Simulation summary

1. VPt2, slab cut parallel to the (001) plane, approx. thickness 13 Å, Ni instead of the outermost Pt: vdW-DF theoretical band gap 0.0 eV
2. MoAlSi (space group P3_212, No. 153): GGA-PBEsol density of states within about 0.4 eV of the Fermi level 0.447 states/eV per atom
3. ScNbSi2(010) slab (space group Pmn2_1, No. 31), d_slab = 6.9 Å: PET-OMat-S+D3(BJ) (machine-learned potential) surface energy 2.2 J/m2
4. HfZrO4(010) slab (space group Cmmm, No. 65), d_slab = 10.4 Å: GGA-PBE theoretical smallest direct gap 2.916 eV